Task: estimate the optB88-vdW//rev-vdW-DF2 result for the reaction chain-C6* → CCCC* + C2* on Ru(10-15) (chain-C6: a chain of bare carbon atoms) (remark: not checked against measurements).
Answer: reaction energy (each species adsorbed separately) -0.74 eV

Q: What does optB88-vdW//rev-vdW-DF2 give for the surface reaction MoCl<sub>5</sub>_ads → MoCl<sub>4</sub>_ads + Cl_ads on Mo(110) with 10.7 × 10¹⁴ cm⁻² of preadsorbed O (1.12 nm² cell) (remark: this method puts whole depositions too far uphill; the layer rearranges into a higher form than its reference, and a lower one may exist; it may split as it lands; a ligand has nearly left the adsorbed molecule; the layer has a lower arrangement that the search missed)?
A: The reaction energy (each species adsorbed separately) is -1.50 eV.